DFT-HSE06 predicts that tetragonal Cs2SnCl4I2 (I4/mmm, tetragonal) has a calculated band gap of 2.6 eV.

DFT-PBEsol predicts that orthorhombic BaAgInGa2 (Imm2, orthorhombic) has a calculated band gap of 0.0 eV.

DFT-HSE06 gives cubic MgMo5Te8 (F-43m, cubic) a calculated band gap of 0.7 eV.

rev-vdW-DF2 predicts that tetragonal MgSn5O6 (P4mm, tetragonal) (biaxial ε_∥ = -2%, (001) plane) has a calculated band gap of 0.4 eV.